Simulation summary

[r²SCAN+rVV10] ordered Cs0.5Li0.5TlBr4 (R32, no. 155): mean Bader basin volume V_Bader of Cs = 39.5 Å^3, mean Bader basin volume V_Bader of Li = 4.5 Å^3, mean Bader basin volume V_Bader of Tl = 24.3 Å^3, mean Bader basin volume V_Bader of Br = 38.9 Å^3
[r²SCAN+rVV10] C11H10BrF3N2O3S (P-1, no. 2): mean Bader basin volume V_Bader of C = 10.0 Å^3, mean Bader basin volume V_Bader of H = 6.0 Å^3, mean Bader basin volume V_Bader of O = 18.2 Å^3, mean Bader basin volume V_Bader of N = 12.3 Å^3, mean Bader basin volume V_Bader of S = 4.8 Å^3, mean Bader basin volume V_Bader of Br = 30.9 Å^3
[DFT-r2SCAN] CsRbGa2As2O7 (Imm2, no. 44): mean Bader basin volume V_Bader of Cs = 37.2 Å^3, mean Bader basin volume V_Bader of Rb = 29.3 Å^3, mean Bader basin volume V_Bader of Ga = 9.3 Å^3, mean Bader basin volume V_Bader of As = 20.4 Å^3, mean Bader basin volume V_Bader of O = 17.3 Å^3
[DFT-r2SCAN] VFePd4 (Pmmm, no. 47): mean Bader basin volume V_Bader of V = 10.1 Å^3, mean Bader basin volume V_Bader of Fe = 11.0 Å^3, mean Bader basin volume V_Bader of Pd = 16.2 Å^3
[DFT-r2SCAN] Y3MgAu4 (R-3m): mean Bader basin volume V_Bader of Y = 15.0 Å^3, mean Bader basin volume V_Bader of Mg = 7.3 Å^3, mean Bader basin volume V_Bader of Au = 30.8 Å^3
[DFT-r2SCAN] MgRhOsO6 (P42nm, no. 102): mean Bader basin volume V_Bader of Mg = 4.5 Å^3, mean Bader basin volume V_Bader of Rh = 11.1 Å^3, mean Bader basin volume V_Bader of Os = 9.8 Å^3, mean Bader basin volume V_Bader of O = 11.6 Å^3
[DFT-r2SCAN] MgTi3Ni4 (R-3m): mean Bader basin volume V_Bader of Mg = 5.3 Å^3, mean Bader basin volume V_Bader of Ti = 10.1 Å^3, mean Bader basin volume V_Bader of Ni = 18.0 Å^3
[DFT-r2SCAN] AgAu2 (P-3m1): mean Bader basin volume V_Bader of Ag = 15.7 Å^3, mean Bader basin volume V_Bader of Au = 18.5 Å^3
[DFT-r2SCAN] La4Co2Pd (I-42d, no. 122): mean Bader basin volume V_Bader of La = 24.5 Å^3, mean Bader basin volume V_Bader of Co = 24.4 Å^3, mean Bader basin volume V_Bader of Pd = 28.7 Å^3
[DFT-r2SCAN] Na2FeSe2 (Ibam, no. 72): mean Bader basin volume V_Bader of Na = 10.0 Å^3, mean Bader basin volume V_Bader of Fe = 13.6 Å^3, mean Bader basin volume V_Bader of Se = 40.7 Å^3
[DFT-r2SCAN] Mg5Pt2Bi2 (Cmce, no. 64): mean Bader basin volume V_Bader of Mg = 6.7 Å^3, mean Bader basin volume V_Bader of Pt = 36.2 Å^3, mean Bader basin volume V_Bader of Bi = 45.3 Å^3
[r²SCAN+rVV10] AgRh2Te4 (Fd-3m): mean Bader basin volume V_Bader of Ag = 24.9 Å^3, mean Bader basin volume V_Bader of Rh = 17.8 Å^3, mean Bader basin volume V_Bader of Te = 29.1 Å^3
[r²SCAN+rVV10] C15H17FN2O5 (P21, no. 4): mean Bader basin volume V_Bader of C = 8.8 Å^3, mean Bader basin volume V_Bader of H = 6.3 Å^3, mean Bader basin volume V_Bader of O = 14.2 Å^3, mean Bader basin volume V_Bader of N = 8.2 Å^3, mean Bader basin volume V_Bader of F = 16.9 Å^3
[r²SCAN+rVV10] Tl3Ac2SbTe6 (C2/m): mean Bader basin volume V_Bader of Tl = 33.1 Å^3, mean Bader basin volume V_Bader of Ac = 27.7 Å^3, mean Bader basin volume V_Bader of Sb = 26.1 Å^3, mean Bader basin volume V_Bader of Te = 45.2 Å^3
[DFT-r2SCAN] Hg2SnF8 (C2/m, no. 12): mean Bader basin volume V_Bader of Hg = 17.2 Å^3, mean Bader basin volume V_Bader of Sn = 9.2 Å^3, mean Bader basin volume V_Bader of F = 14.3 Å^3
[r²SCAN+rVV10] C8H2O4F4·2H2O (P21/c, no. 14): mean Bader basin volume V_Bader of C = 7.6 Å^3, mean Bader basin volume V_Bader of H = 1.6 Å^3, mean Bader basin volume V_Bader of O = 16.5 Å^3, mean Bader basin volume V_Bader of F = 14.5 Å^3
[r²SCAN+rVV10] Sb17S27 (P1): mean Bader basin volume V_Bader of Sb = 21.4 Å^3, mean Bader basin volume V_Bader of S = 27.7 Å^3
[DFT-r2SCAN] Zr2Ag2Zn15 (R-3m, no. 166): mean Bader basin volume V_Bader of Zr = 16.7 Å^3, mean Bader basin volume V_Bader of Ag = 18.2 Å^3, mean Bader basin volume V_Bader of Zn = 14.4 Å^3
[DFT-r2SCAN] Ti4Cr2In3C3 (C2/c, no. 15): mean Bader basin volume V_Bader of Ti = 9.9 Å^3, mean Bader basin volume V_Bader of Cr = 11.5 Å^3, mean Bader basin volume V_Bader of In = 24.0 Å^3, mean Bader basin volume V_Bader of C = 12.7 Å^3
[DFT-r2SCAN] Ca2MgPd3Ga4 (P-4m2): mean Bader basin volume V_Bader of Ca = 14.2 Å^3, mean Bader basin volume V_Bader of Mg = 6.8 Å^3, mean Bader basin volume V_Bader of Pd = 25.4 Å^3, mean Bader basin volume V_Bader of Ga = 20.5 Å^3
[r²SCAN+rVV10] KTlAg2Cl6 (R3): mean Bader basin volume V_Bader of K = 20.7 Å^3, mean Bader basin volume V_Bader of Tl = 18.1 Å^3, mean Bader basin volume V_Bader of Ag = 19.7 Å^3, mean Bader basin volume V_Bader of Cl = 30.0 Å^3
[DFT-r2SCAN] La5Sn (Cmmm, no. 65): mean Bader basin volume V_Bader of La = 32.7 Å^3, mean Bader basin volume V_Bader of Sn = 41.1 Å^3
[DFT-r2SCAN] CaPtIn6 (P4/mmm): mean Bader basin volume V_Bader of Ca = 17.3 Å^3, mean Bader basin volume V_Bader of Pt = 25.6 Å^3, mean Bader basin volume V_Bader of In = 26.6 Å^3
[r²SCAN+rVV10] C8H7BrO2Ru (P-1, no. 2): mean Bader basin volume V_Bader of Ru = 15.3 Å^3, mean Bader basin volume V_Bader of H = 6.2 Å^3, mean Bader basin volume V_Bader of C = 10.3 Å^3, mean Bader basin volume V_Bader of O = 19.3 Å^3, mean Bader basin volume V_Bader of Br = 39.2 Å^3
[DFT-r2SCAN] KSrScSi2O7 (P21/c): mean Bader basin volume V_Bader of K = 18.3 Å^3, mean Bader basin volume V_Bader of Sr = 16.7 Å^3, mean Bader basin volume V_Bader of Sc = 8.5 Å^3, mean Bader basin volume V_Bader of Si = 2.8 Å^3, mean Bader basin volume V_Bader of O = 15.5 Å^3
[DFT-r2SCAN] MnNi2RhN (P4/mmm, no. 123): mean Bader basin volume V_Bader of Mn = 9.4 Å^3, mean Bader basin volume V_Bader of Ni = 10.1 Å^3, mean Bader basin volume V_Bader of Rh = 17.5 Å^3, mean Bader basin volume V_Bader of N = 8.1 Å^3
[DFT-r2SCAN] CsCl-type ScAu: mean Bader basin volume V_Bader of Sc = 11.0 Å^3, mean Bader basin volume V_Bader of Au = 27.8 Å^3
[DFT-r2SCAN] ZnZr8N4 (I4/m, no. 87): mean Bader basin volume V_Bader of Zn = 25.1 Å^3, mean Bader basin volume V_Bader of Zr = 17.1 Å^3, mean Bader basin volume V_Bader of N = 12.1 Å^3
[r²SCAN+rVV10] KNi2Te3 (P-3m1): mean Bader basin volume V_Bader of K = 22.2 Å^3, mean Bader basin volume V_Bader of Ni = 15.1 Å^3, mean Bader basin volume V_Bader of Te = 36.8 Å^3
[DFT-r2SCAN] Ti2V2Ru (I4/mmm, no. 139): mean Bader basin volume V_Bader of Ti = 10.6 Å^3, mean Bader basin volume V_Bader of V = 15.8 Å^3, mean Bader basin volume V_Bader of Ru = 21.3 Å^3
[r²SCAN+rVV10] CeGdSe4S2 (Amm2, no. 38): mean Bader basin volume V_Bader of Ce = 18.2 Å^3, mean Bader basin volume V_Bader of Gd = 16.1 Å^3, mean Bader basin volume V_Bader of Se = 24.4 Å^3, mean Bader basin volume V_Bader of S = 24.6 Å^3
[DFT-r2SCAN] Ba5Ga3 (I4/mcm): mean Bader basin volume V_Bader of Ba = 36.8 Å^3, mean Bader basin volume V_Bader of Ga = 47.0 Å^3